{"formula": "H6NC2OCl", "sg": "P2_1/m", "case": "P_C center (next to 3 H), 1-in-8 replacement", "xc": "LDA", "computed widest gap near the Fermi level [eV]": 3.226, "computed gap between filled and empty levels [eV]": 0.560}